Simulation summary

Calculations on a free-standing (101) slab of tetragonal (P42/nmc) HfO2 with 6 cation layers (planes indexed in a 3.6 Å × 3.6 Å × 5.2 Å cell, no surface passivation, 2 substitutional Nd (Hf site, top cation layer) and 1 vacant O site per 45 Å² cell) with r2SCAN on r2SCAN+rVV10 geometries (remark: the same calculation in r2SCAN+rVV10 missed its lab check; the doped film is only metastable; includes the doped film's leaving its phase with the dopants in the middle) yield a segregation energy from the film's middle (negative if favorable) of -0.367 eV per Nd.